Simulation summary

[PBE] B2 TlCl: effective mass of electrons = 0.25 m_0; vs observed: electron mass = 0.56 m_e (polaron mass, low temperature, cyclotron resonance)
[PBEsol] K2MoO4 in Fd-3m (remark: doubtful): effective mass of electrons = 3.96 m_0
[PBEsol] trigonal Mg4GeSiO8 in P3m1, under uniaxial strain of -1.6% in the [0001] direction: effective mass of electrons = 0.41 m_0
[WC] 3C-SiC in F-43m, +1.2% uniaxial strain along [001]: effective mass of electrons = 0.29 m_0; vs observed: unstrained SiC (zincblende, F-43m): electron mass = 0.31 m_e
[PBEsol] monoclinic MgZnO2 in Cm, (001) in-plane biaxial strain of +3%, no out-of-plane cell relaxation: effective mass of electrons = 0.25 m_0
[PBEsol] β-SbO2 in C2/c: effective mass of electrons = 0.78 m_0
[PBEsol] tetragonal BaPbSn2O6 in P4/mmm, pressurized to 10 GPa: effective mass of electrons = 0.26 m_0
[PBEsol] cubic Zn3CdF8 in Pm-3m: effective mass of electrons = 0.37 m_0
[mBJ] trigonal Mg2SSe in P3m1, pressurized to 4 GPa: effective mass of electrons = 0.32 m_0
[LDA] rhombohedral AgBiF4 in R-3m: effective mass of electrons = 0.80 m_0
[PBEsol] rhombohedral LuBiAl2O6 in R3, (0001) in-plane biaxial strain of +2.4%, no out-of-plane cell relaxation: effective mass of electrons = 0.45 m_0
[r2SCAN] orthorhombic GeHfO3 in Amm2: effective mass of electrons = 0.56 m_0
[mBJ] rhombohedral Tl6SeO6 in R-3, fixed Tl6TeO6 cell: effective mass of electrons = 0.53 m_0
[PBE] rhombohedral YOF in R-3m, (0001) in-plane biaxial strain of -1.2%: effective mass of electrons = 1.33 m_0
[PW91] hexagonal In2GaAlO6 in P-6m2, strained +3% in shear between [0001] and [11-20]: effective mass of electrons = 0.21 m_0
[PBEsol] Zn2GeSiN4 in Pc, +0.75% biaxial strain in the (001) plane: effective mass of electrons = 0.25 m_0
[mBJ] monoclinic SnGeSiO6 in P2: effective mass of electrons = 0.64 m_0
[PBE] orthorhombic KBaI3 in Pnma: effective mass of electrons = 0.33 m_0
[PBEsol] orthorhombic Sb2WO6 in Aea2, (010) in-plane biaxial strain of -1% (remark: doubtful): effective mass of electrons = 1.08 m_0
[LDA] GaP in R-3m, -0.8% biaxial strain in the (10-10) plane (remark: doubtful): effective mass of electrons = 0.26 m_0; vs observed: GaP (F-43m): electron mass = 0.25 m_e (n-type, cyclotron mass, B along [100], pulsed-field cyclotron resonance)
[PBE+SOC] layered LiNbO2, pressurized to 3 GPa: effective mass of electrons = 1.64 m_0
[r2SCAN] Y6ScAlN8 in R-3m: effective mass of electrons = 0.26 m_0
[PBEsol] CuPt-ordered InGaP2 in R3m: effective mass of electrons = 0.08 m_0; vs observed: InGaP2 (partially ordered, R3m): electron mass = 0.08 m_e (film, from linear shift of interface free-electron to acceptor line in GaAs/InGaP2 heterostructure, magneto-photoluminescence)
[PBE] orthorhombic SnTiSi2O8 in Cmmm (remark: doubtful): effective mass of electrons = 1.68 m_0
[r2SCAN] monoclinic PbGeSiO6 in P2, fixed SnGeSiO6 cell: effective mass of electrons = 0.68 m_0
[PW91] Ti2Pt2GeSi in R3m, +1% biaxial strain in the (11-20) plane (remark: doubtful): effective mass of electrons = 0.53 m_0
[PBE] rhombohedral InGaB2N4 in R3m: effective mass of electrons = 0.28 m_0
[PBE] orthorhombic BaSrTi2O6 in Imm2: effective mass of electrons = 0.65 m_0
[PBEsol] orthorhombic YTaO4 in Cmmm (remark: doubtful): effective mass of electrons = 0.85 m_0
[PBE+D3(BJ)] monoclinic Mo4SeS7 in Cm, (001) in-plane biaxial strain of +2.25% (remark: doubtful): effective mass of electrons = 0.66 m_0
[PBEsol] monoclinic Cd2WMoO8 in P2, under uniaxial strain of -2.4% in the [001] direction (remark: doubtful): effective mass of electrons = 1.92 m_0
[PBE] cubic HfS2 in Fd-3m: effective mass of electrons = 0.32 m_0